We ran Boltzmann equation in PET-MAD, on a structure that the potential relaxed and DFT didn't on MgZnS2 (R3m) (temperature: 300, grain: 20) and found that its average lattice thermal conductivity at 300 K for a grain size of 20 nm (BTE, machine-learning potential) is 4.79 W m-1 K-1. We ran Boltzmann equation in PET-MAD, on a structure that the potential relaxed and DFT didn't on MgAl2O4 spinel (temperature: 300, grain: 20) and found that its average lattice thermal conductivity at 300 K for a grain size of 20 nm (BTE, machine-learning potential) is 10.14 W m-1 K-1. When Mg5SeS4 (I-4m2) (temperature: 300, grain: 20) is calculated with Boltzmann equation in PET-MAD, on a structure that the potential relaxed and DFT didn't, the average lattice thermal conductivity at 300 K for a grain size of 20 nm (BTE, machine-learning potential) is 5.49 W m-1 K-1. When LiNbO2 (P63/mmc) (temperature: 300, grain: 20) is calculated with Boltzmann equation in PET-MAD, on a structure that the potential relaxed and DFT didn't, the average lattice thermal conductivity at 300 K for a grain size of 20 nm (BTE, machine-learning potential) is 6.93 W m-1 K-1. When CaO (P63/mmc) (temperature: 300, grain: 20) is calculated with Boltzmann equation in PET-MAD, on a structure that the potential relaxed and DFT didn't, the average lattice thermal conductivity at 300 K for a grain size of 20 nm (BTE, machine-learning potential) is 7.67 W m-1 K-1. We ran Boltzmann equation in PET-MAD, on a structure that the potential relaxed and DFT didn't on BeAlBS4 (I-4) (temperature: 300, grain: 20) and found that its average lattice thermal conductivity at 300 K for a grain size of 20 nm (BTE, machine-learning potential) is 7.05 W m-1 K-1. When CuBe2AlSe4 (I-42m) (temperature: 300, grain: 20) is calculated with Boltzmann equation in PET-MAD, on a structure that the potential relaxed and DFT didn't, the average lattice thermal conductivity at 300 K for a grain size of 20 nm (BTE, machine-learning potential) is 2.74 W m-1 K-1. We ran Boltzmann equation in PET-MAD, on a structure that the potential relaxed and DFT didn't on BeO (Ima2) (temperature: 300, grain: 20) and found that its average lattice thermal conductivity at 300 K for a grain size of 20 nm (BTE, machine-learning potential) is 11.55 W m-1 K-1. When Y2O2S (P-3m1) (temperature: 300, grain: 20) is calculated with Boltzmann equation in PET-MAD, on a structure that the potential relaxed and DFT didn't, the average lattice thermal conductivity at 300 K for a grain size of 20 nm (BTE, machine-learning potential) is 5.10 W m-1 K-1. When C (Fd-3m) (temperature: 300, grain: 20) is calculated with Boltzmann equation in PET-MAD, on a structure that the potential relaxed and DFT didn't, the average lattice thermal conductivity at 300 K for a grain size of 20 nm (BTE, machine-learning potential) is 78.64 W m-1 K-1. We ran Boltzmann equation in PET-MAD, on a structure that the potential relaxed and DFT didn't on MgZn3O4 (P3m1) (temperature: 300, grain: 20) and found that its average lattice thermal conductivity at 300 K for a grain size of 20 nm (BTE, machine-learning potential) is 9.24 W m-1 K-1. When ZnGe2Se (R3m) (temperature: 300, grain: 20) is calculated with Boltzmann equation in PET-MAD, on a structure that the potential relaxed and DFT didn't, the average lattice thermal conductivity at 300 K for a grain size of 20 nm (BTE, machine-learning potential) is 4.32 W m-1 K-1.